First-principles data

- Pt8Ag14F (space group R-3m): r²SCAN total magnetic moment per atom 0.00 Bohr magnetons per atom
- Mg4Re2Te3O20 (space group P-3): r2SCAN+rVV10 total magnetic moment per atom 0.00 Bohr magnetons per atom
- Nb6AlBi (space group P4/nmm): r²SCAN total magnetic moment per atom 0.00 Bohr magnetons per atom
- hexagonal Cs<sub>2</sub>NaAs (space group P6<sub>3</sub>/mmc): r2SCAN+rVV10 total magnetic moment per atom 0.00 Bohr magnetons per atom